First-principles data

According to r2SCAN on r2SCAN+rVV10 geometries, an O-site vacancy at the (010)-plane 180° domain wall in Pca2₁ orthorhombic Hf0.5Zr0.5O2 (wall: locally Pbca with tetragonal pattern reversed and polar layers in register, cation order: alternating planes along c, charge: +1, defect position: (0.25, 0.25, 0.25) in nonpolar parent cell, site: O (CN 4), wall area per defect: 53 Å², wall motion: O crosses cation plane) (remark: not checked against measurements; uncorrected for its images' field, which can attract the wall) has a ΔE‡ of the domain-wall step through the defect, easier direction of 0.976 eV, a migration barrier for the domain-wall step through the defect, harder direction of 1.010 eV, an overall activation energy for the domain wall to cross the defect, easier direction of 1.028 eV and an overall migration barrier of the domain wall past the defect in the harder direction of 1.033 eV.
At the r2SCAN+rVV10 level, P substituting for N at the 180° domain wall on (21-30) in wurtzite AlN (IDB*-type boundary kinked every 2½ cells, advancing by displacement of its kinks, defect in the 0 charge state, 82 Å² of wall per defect) (remark: not checked against measurements) shows a ΔE‡ of the domain-wall step through the defect, easier direction of 0.834 eV, a migration barrier for the domain-wall step through the defect, harder direction of 0.848 eV, an overall activation energy for the domain wall to cross the defect, easier direction of 1.256 eV, an overall migration barrier of the domain wall past the defect in the harder direction of 1.298 eV and an energy barrier for moving the defect-free domain wall over the same wall area of 1.025 eV.
At the r2SCAN+rVV10 level, 180° domain wall on (010) in ferroelectric orthorhombic Pca2_1 ZrO2 with Ga substituted for Zr at the wall (defect at (0, 0, 0) of the nonpolar prototype cell, charge state -1, one per 54 Å² of a Pbca-type wall that reverses the tetragonal pattern, keeps polar-layer registry and moves with O crossing the cation plane) (remark: not checked against measurements; uncorrected for its images' field, which can attract the wall) shows a ΔE‡ of the domain-wall step through the defect, easier direction of 0.595 eV, a migration barrier for the domain-wall step through the defect, harder direction of 0.766 eV, an overall activation energy for the domain wall to cross the defect, easier direction of 0.833 eV and an overall migration barrier of the domain wall past the defect in the harder direction of 0.835 eV.
According to PBEsol on r2SCAN+rVV10 geometries, a protonic defect bonded to O at the (010) 180° domain wall of ferroelectric orthorhombic Hf0.5Zr0.5O2 (space group Pca2₁) (wall: locally Pbca with tetragonal pattern reversed and polar layers in register, cation order: alternating planes along c, charge: +1, defect position: (0.25, 0.75, 0.25) in nonpolar parent cell, site: O (CN 3), wall area per defect: 53 Å², wall motion: O crosses cation plane) (remark: not checked against measurements; uncorrected for its images' field, which can attract the wall) has a ΔE‡ of the domain-wall step through the defect, easier direction of 0.692 eV, a migration barrier for the domain-wall step through the defect, harder direction of 0.743 eV, an overall activation energy for the domain wall to cross the defect, easier direction of 0.817 eV and an overall migration barrier of the domain wall past the defect in the harder direction of 0.834 eV.
At the r2SCAN on r2SCAN+rVV10 geometries level, Ta substituting for Al at the 180° domain wall on (10-10) in wurtzite AlN (inversion domain boundary of zigzag IDB* type, charge state +2, wall area per defect 93 Å², wall advancing as a flat plane) (remark: not checked against measurements; uncorrected for its images' field, which can attract the wall) shows a ΔE‡ of the domain-wall step through the defect, easier direction of 2.622 eV, a migration barrier for the domain-wall step through the defect, harder direction of 2.807 eV, an overall activation energy for the domain wall to cross the defect, easier direction of 3.244 eV and an overall migration barrier of the domain wall past the defect in the harder direction of 3.324 eV.
According to PBEsol on r2SCAN+rVV10 geometries, the Er_Li defect at the (11-20) 180° domain wall in R3c LiNbO3 (wall of Y type, charge +2, defect at (0.25, 0.25, 0.25) in the non-polar parent phase's rhombohedral cell, coverage of one defect per 82 Å² of wall) (remark: not checked against measurements; uncorrected for its images' field, which can attract the wall) has a ΔE‡ of the domain-wall step through the defect, easier direction of 0.102 eV, a migration barrier for the domain-wall step through the defect, harder direction of 0.114 eV, an overall activation energy for the domain wall to cross the defect, easier direction of 0.193 eV and an overall migration barrier of the domain wall past the defect in the harder direction of 0.200 eV.
According to PBEsol on r2SCAN+rVV10 geometries, Si substituting for Al at the 180° domain wall on (10-10) in wurtzite AlN (inversion domain boundary of zigzag IDB* type, charge state +1, wall area per defect 185 Å², wall advancing as a flat plane) (remark: not checked against measurements; uncorrected for its images' field, which can attract the wall) has a ΔE‡ of the domain-wall step through the defect, easier direction of 5.648 eV, a migration barrier for the domain-wall step through the defect, harder direction of 5.785 eV, an overall activation energy for the domain wall to cross the defect, easier direction of 5.691 eV and an overall migration barrier of the domain wall past the defect in the harder direction of 5.785 eV.
According to HSE06 on r2SCAN+rVV10 geometries, the N_O defect at the (11-20) 180° domain wall in R3c LiNbO3 (wall of Y type, charge -1, defect at (0.25, 0.625, 0.875) in the non-polar parent phase's rhombohedral cell, coverage of one defect per 82 Å² of wall) (remark: not checked against measurements; uncorrected for its images' field, which can attract the wall) has a ΔE‡ of the domain-wall step through the defect, easier direction of 0.069 eV, a migration barrier for the domain-wall step through the defect, harder direction of 0.176 eV, an overall activation energy for the domain wall to cross the defect, easier direction of 0.392 eV and an overall migration barrier of the domain wall past the defect in the harder direction of 0.429 eV.
According to HSE06 on r2SCAN+rVV10 geometries, Mg substituting for Al at the 180° domain wall on (10-10) in wurtzite AlN (inversion domain boundary of zigzag IDB* type, charge state -1, wall area per defect 93 Å², wall advancing as a flat plane) (remark: not checked against measurements; uncorrected for its images' field, which can attract the wall) has a ΔE‡ of the domain-wall step through the defect, easier direction of 2.981 eV, a migration barrier for the domain-wall step through the defect, harder direction of 3.186 eV, an overall activation energy for the domain wall to cross the defect, easier direction of 3.186 eV and an overall migration barrier of the domain wall past the defect in the harder direction of 3.215 eV.
According to r2SCAN+rVV10, a vacancy of O at the 180° domain wall on (010) in polar orthorhombic (Pca21) HfO2 (with the tetragonal pattern reversed and the polar layers in register, which is locally Pbca, charge 0, defect at (0.25, 0.75, 0.25) of the non-polar parent's cell, 3-fold O site, one defect per 53 Å² of wall, wall moving with oxygen staying in its cation tetrahedron) (remark: not checked against measurements) has a ΔE‡ of the domain-wall step through the defect, easier direction of 1.872 eV, a migration barrier for the domain-wall step through the defect, harder direction of 1.932 eV, an overall activation energy for the domain wall to cross the defect, easier direction of 2.137 eV, an overall migration barrier of the domain wall past the defect in the harder direction of 2.137 eV and an energy barrier for moving the defect-free domain wall over the same wall area of 2.124 eV.
According to LDA on r2SCAN+rVV10 geometries, Ca in place of Hf paired with a vacancy of O at the 180° domain wall on (010) in polar orthorhombic (Pca21) Hf0.5Zr0.5O2 (with the tetragonal pattern reversed and the polar layers in register, which is locally Pbca, cations ordered in planes that alternate along c, charge 0, defect at (0, 0, 0) and (0.25, -0.25, 0.25) of the non-polar parent's cell, 3-fold O site, one defect per 53 Å² of wall, wall moving with oxygen crossing the cation plane) (remark: not checked against measurements) has a ΔE‡ of the domain-wall step through the defect, easier direction of 0.769 eV, a migration barrier for the domain-wall step through the defect, harder direction of 0.892 eV, an overall activation energy for the domain wall to cross the defect, easier direction of 0.845 eV, an overall migration barrier of the domain wall past the defect in the harder direction of 0.918 eV and an energy barrier for moving the defect-free domain wall over the same wall area of 0.766 eV.
According to PBEsol on r2SCAN+rVV10 geometries, Sc in place of Al paired with O in place of N at the 180° domain wall on (21-30) in wurtzite AlN (an IDB* with a kink every 2½ cells, whose step moves those kinks, charge +1, defect at (0.333, 0.667, 0) and (0.667, 0.333, 0) of the non-polar parent's cell, one defect per 82 Å² of wall) (remark: not checked against measurements; uncorrected for its images' field, which can attract the wall) has a ΔE‡ of the domain-wall step through the defect, easier direction of 0.363 eV, a migration barrier for the domain-wall step through the defect, harder direction of 0.364 eV, an overall activation energy for the domain wall to cross the defect, easier direction of 1.212 eV and an overall migration barrier of the domain wall past the defect in the harder direction of 1.222 eV.
According to LDA on r2SCAN+rVV10 geometries, paired Al_Hf and V_O at the 180° DW on (010) in o-Hf0.5Zr0.5O2 (Pca2_1) (cations ordered in alternating (001) layers, Pbca-type wall reversing the tetragonal pattern but keeping polar-layer registry, q = +1 complex involving a 3-coordinate O site, at (0, 0, 0) and (0.25, -0.25, 0.25) in the paraelectric parent cell, one per 53 Å² of wall, switching path with O going through the cation plane) (remark: not checked against measurements; a lower path may be missing; uncorrected for its images' field, which can attract the wall) has a ΔE‡ of the domain-wall step through the defect, easier direction of 0.819 eV, a migration barrier for the domain-wall step through the defect, harder direction of 0.973 eV, an overall activation energy for the domain wall to cross the defect, easier direction of 1.015 eV and an overall migration barrier of the domain wall past the defect in the harder direction of 1.016 eV.
According to HSE06 on r2SCAN+rVV10 geometries, paired Al_Hf and V_O at the 180° DW on (110) in o-HfO2 (Pca2_1) (with the tetragonal pattern reversed and the polar layers in register, charge +1, defect at (0, 0, 0) and (0.25, -0.25, 0.25) of the non-polar parent's cell, 3-fold O site, one defect per 73 Å² of wall, wall moving with oxygen crossing the cation plane) (remark: not checked against measurements; depends on the cell's width; an upper bound; uncorrected for its images' field, which can attract the wall) has a ΔE‡ of the domain-wall step through the defect, easier direction of 0.152 eV, a migration barrier for the domain-wall step through the defect, harder direction of 0.964 eV, an overall activation energy for the domain wall to cross the defect, easier direction of 1.157 eV and an overall migration barrier of the domain wall past the defect in the harder direction of 1.158 eV.
At the PBEsol on r2SCAN+rVV10 geometries level, O substituting for N at the 180° domain wall on (21-30) in wurtzite AlN (IDB*-type boundary kinked every 2½ cells, advancing by displacement of its kinks, defect in the +1 charge state, 82 Å² of wall per defect) (remark: not checked against measurements; uncorrected for its images' field, which can attract the wall) shows a ΔE‡ of the domain-wall step through the defect, easier direction of 0.781 eV, a migration barrier for the domain-wall step through the defect, harder direction of 0.783 eV, an overall activation energy for the domain wall to cross the defect, easier direction of 1.076 eV and an overall migration barrier of the domain wall past the defect in the harder direction of 1.136 eV.
At the r2SCAN+rVV10 level, Be in place of Al at the 180° domain wall on (21-30) in wurtzite AlN (an IDB* with a kink every 2½ cells, whose step moves those kinks, charge -1, one defect per 82 Å² of wall) (remark: not checked against measurements; uncorrected for its images' field, which can attract the wall) shows a ΔE‡ of the domain-wall step through the defect, easier direction of 0.910 eV, a migration barrier for the domain-wall step through the defect, harder direction of 0.911 eV, an overall activation energy for the domain wall to cross the defect, easier direction of 1.180 eV and an overall migration barrier of the domain wall past the defect in the harder direction of 1.203 eV.